Computed values

| Compound | Symmetry | Case | Functional | Remark | Result |
|---|---|---|---|---|---|
| Y₂PdCd | P4/mmm, No. 123 | - | PBEsol | - | calculated band gap 0.00 eV |
| HfZrRh2As2 | P-4m2 | - | HSE06 | without LO-TO splitting | highest zone-center phonon frequency 240 cm-1 |
| CdZn₆S₇ | R3m, No. 160 | - | HSE06 | - | calculated smallest direct gap 2.843 eV |
| Mg₃Au₄Zn | P4/mmm, No. 123 | - | LDA | doubtful: it includes the strain energy of another functional's geometry | formation energy -0.55 eV/atom |
| Ga₆N₂P₂SbAs | P1, No. 1 | - | r2SCAN | - | density 5.312 g/cm³; mean distance to the nearest neighbour 2.134 Å; lattice constant a 6.428 Å; lattice constant b 6.431 Å; lattice constant c 6.482 Å; mean distance from the Ga site to its first shell of neighbours 2.176 Å |
| HfTi₃Ta₄Ge₄ | I4mm, No. 107 | - | LDA | - | density of states within about 0.4 eV of the Fermi level 0.579 states/eV per atom |
| MgZn4SeTe4 | Imm2 | -1.2% uniaxial strain along [001] | MACE-MPA-0 (machine-learned potential) | - | volume 29.4 Å³/atom |
| In3Ga5P2As6 | R3m | at 3 GPa | r2SCAN | without LO-TO splitting | highest zone-center phonon frequency 377 cm-1 |